DFT results

## β-KP2SbSe6, Ba_K, 1 in every 4 substituted
r2SCAN results
unit-cell edge length a: 7.034 Å
unit-cell parameter b: 8.079 Å
c: 10.19 Å
average nearest-neighbor distance at the 13-coordinate dopant site: 3.668 Å
volume change per atom: -0.019 %

## trigonal InGaSeTe [No. 156]
HSE06+D3 results
unit-cell edge length a: 4.049 Å
c: 8.593 Å
crystallographic density Dx: 5.324 g/cm³
average nearest-neighbor distance ⟨dNN⟩: 2.626 Å
average interlayer distance d: 8.592 Å

## rhombohedral W2Fe3Al2 [No. 160], Co_Fe (site 3 of 3), 1 in every 12 substituted
r2SCAN results
remark: doubtful
unit-cell edge length a: 4.057 Å
c: 19.68 Å
average nearest-neighbor distance at the 14-coordinate dopant site: 2.658 Å
volume change per atom: 0.528 %

## orthorhombic Ag11CuSn3Sb [No. 25]
r2SCAN results
unit-cell edge length a: 4.802 Å
unit-cell parameter b: 11.88 Å
c: 5.216 Å

## orthorhombic FeCoAl2 [No. 51], Ga_Al (next to 2 Co and 6 Fe), 1 in every 16 substituted
r2SCAN results
remark: doubtful: the cells may be in different spin or electronic states, so their differences needn't come from the stated change
unit-cell edge length a: 4.076 Å
unit-cell parameter b: 2.817 Å
c: 8.159 Å
average nearest-neighbor distance at the 8-coordinate dopant site: 2.463 Å
volume change per atom: 2.450 %

## PbCdSn2S4 [Pm]
r²SCAN+rVV10 results
unit-cell edge length a: 4.207 Å
unit-cell parameter b: 4.036 Å
c: 11.37 Å
crystallographic density Dx: 5.937 g/cm³
average nearest-neighbor distance ⟨dNN⟩: 2.623 Å
∠(a, c) of the conventional cell: 96.89 deg

## rhombohedral Pt3Cu2 [No. 166]
r2SCAN results
unit-cell edge length a: 2.723 Å
c: 32.64 Å
crystallographic density Dx: 16.94 g/cm³
average nearest-neighbor distance ⟨dNN⟩: 2.630 Å
shortest interatomic distance: 2.627 Å

## orthorhombic La2Au4Ga3Si [No. 21], Cu_Au (site 1 of 3), 1 in every 12 substituted
r2SCAN results
unit-cell edge length a: 6.295 Å
unit-cell parameter b: 6.300 Å
c: 10.28 Å
average nearest-neighbor distance at the 4-coordinate dopant site: 2.505 Å
volume change per atom: -0.940 %

## orthorhombic RbAlS2 [No. 40]
r2SCAN results
unit-cell edge length a: 5.803 Å
unit-cell parameter b: 12.39 Å
c: 7.064 Å

## rhombohedral Ni3CuAl3 [No. 160]
PBEsol results
unit-cell edge length a: 2.670 Å
c: 42.20 Å
crystallographic density Dx: 6.127 g/cm³
average nearest-neighbor distance ⟨dNN⟩: 2.468 Å
shortest interatomic distance: 2.408 Å

## gamma-Na2MoO4, Cr_Mo, 1 in every 4 substituted
r2SCAN results
unit-cell edge length a: 6.330 Å
unit-cell parameter b: 10.23 Å
c: 12.62 Å
average nearest-neighbor distance at the 4-coordinate dopant site: 1.643 Å
volume change per atom: -2.244 %

## wurtzite-derived Zn3MoN4, vanadium replacing Mo, 1 in every 4 substituted
r2SCAN results
unit-cell edge length a: 6.467 Å
unit-cell parameter b: 5.598 Å
c: 5.285 Å
average nearest-neighbor distance at the 4-coordinate dopant site: 1.816 Å
volume change per atom: -1.153 %

## orthorhombic CdZn2STe2 [No. 21]
r2SCAN results
unit-cell edge length a: 4.224 Å
unit-cell parameter b: 7.237 Å
c: 9.704 Å

## tetragonal Ba2SrFeO6 [No. 87]
PBEsol results
unit-cell edge length a: 5.898 Å
c: 8.362 Å

## monoclinic CdAs4 [No. 14], Se_As (4-fold site), 1 in every 24 substituted
r2SCAN results
unit-cell edge length a: 5.516 Å
unit-cell parameter b: 5.546 Å
c: 8.151 Å
average nearest-neighbor distance at the 4-coordinate dopant site: 2.733 Å
volume change per atom: 0.463 %

## orthorhombic PtGe2 [No. 58], Mn_Pt, 1 in every 8 substituted
PBEsol results
unit-cell edge length a: 5.805 Å
unit-cell parameter b: 6.179 Å
c: 2.884 Å
average nearest-neighbor distance at the 6-coordinate dopant site: 2.455 Å
volume change per atom: -1.194 %

## tetragonal Hf2MnIr [No. 123]
r2SCAN results
unit-cell edge length a: 3.197 Å
c: 6.412 Å
crystallographic density Dx: 15.31 g/cm³
average nearest-neighbor distance ⟨dNN⟩: 2.748 Å
shortest interatomic distance: 2.724 Å

## cubic MgLaCuGa [No. 216]
r2SCAN results
unit-cell edge length a: 6.997 Å

## hexagonal La2AsSb [No. 194]
r2SCAN results
unit-cell edge length a: 4.485 Å
c: 15.16 Å
crystallographic density Dx: 5.968 g/cm³
average nearest-neighbor distance ⟨dNN⟩: 3.168 Å
shortest interatomic distance: 3.124 Å

## stannite Cu2ZnGeSe4, Mn_Zn, 1 in every 4 substituted
r2SCAN results
unit-cell edge length a: 5.606 Å
c: 11.15 Å
average nearest-neighbor distance at the 4-coordinate dopant site: 2.529 Å
volume change per atom: 0.616 %

## L12 NbIr3, Mg_Ir, with 8.33% magnesium
r2SCAN results
unit-cell edge length a: 3.914 Å
average nearest-neighbor distance at the 12-coordinate dopant site: 2.799 Å
volume change per atom: 1.093 %

## tetragonal HfZrAu2 [No. 99]
r2SCAN results
unit-cell edge length a: 3.515 Å
c: 6.347 Å
crystallographic density Dx: 14.06 g/cm³
average nearest-neighbor distance ⟨dNN⟩: 2.861 Å
Au–neighbour distance averaged over the 14 closest atoms: 3.121 Å

## cubic MgPtCuIn [No. 216]
r2SCAN results
unit-cell edge length a: 6.378 Å

## FeSi-type RuSi [No. 198], Mo_Ru, 1 in every 16 substituted
r2SCAN results
unit-cell edge length a: 4.717 Å
average nearest-neighbor distance at the 13-coordinate dopant site: 2.714 Å
volume change per atom: 0.549 %

## tetragonal BaSr3Pd [No. 107]
r2SCAN results
unit-cell edge length a: 6.147 Å
c: 12.69 Å
crystallographic density Dx: 3.510 g/cm³
average nearest-neighbor distance ⟨dNN⟩: 3.042 Å
shortest interatomic distance: 2.996 Å

## tetragonal Zr2AuAl2 [No. 127], Ag_Au, 1 in every 8 substituted
r2SCAN results
unit-cell edge length a: 6.600 Å
c: 4.320 Å
average nearest-neighbor distance at the 4-coordinate dopant site: 2.564 Å
volume change per atom: 0.176 %

## trigonal V3Mo5N8 [No. 164], B_N (next to 3 Mo and 3 V), 1 in every 16 substituted
r2SCAN results
unit-cell edge length a: 5.642 Å
c: 5.535 Å
average nearest-neighbor distance at the 6-coordinate dopant site: 2.156 Å
volume change per atom: 0.819 %

## monoclinic In4P3As [No. 6], Si_In (site 1 of 8), 1 in every 16 substituted
r2SCAN results
unit-cell edge length a: 7.305 Å
unit-cell parameter b: 4.185 Å
c: 13.64 Å
average nearest-neighbor distance at the 4-coordinate dopant site: 2.385 Å
volume change per atom: -1.314 %

## Pt2GeSi [Pmma], Ga substituting for Ge, 25% Ga
PBEsol results
unit-cell edge length a: 4.877 Å
unit-cell parameter b: 4.879 Å
c: 5.020 Å
average nearest-neighbor distance at the 6-coordinate dopant site: 2.556 Å
volume change per atom: -0.673 %

## Ta2NbW5 [P-4m2], Ti substituting for Nb, 1 in 4
r2SCAN results
unit-cell edge length a: 4.530 Å
c: 6.419 Å
average nearest-neighbor distance at the 8-coordinate dopant site: 2.787 Å
volume change per atom: -0.336 %

## triclinic Sn4GeSi7 [No. 1], Bi_Sn (site 2 of 4), 1 in every 12 substituted
r2SCAN results
unit-cell edge length a: 4.103 Å
unit-cell parameter b: 8.332 Å
c: 9.245 Å
average nearest-neighbor distance at the 4-coordinate dopant site: 2.822 Å
volume change per atom: 0.735 %

## tetragonal Ru4Rh5 [No. 139], Pd_Rh (next to 8 Rh and 4 Ru), 1 in every 15 substituted
r2SCAN results
unit-cell edge length a: 8.057 Å
c: 3.793 Å
average nearest-neighbor distance at the 12-coordinate dopant site: 2.729 Å
volume change per atom: 0.329 %